Within r²SCAN+rVV10, SnNbCl₇ (Cm, no. 8) is found to have an energy of formation of -1.42 eV/atom.
Rb₂UZrO₆ (P4mm, no. 99) was studied in r²SCAN (remark: without LO-TO splitting), where its top optical phonon equals 766 cm-1.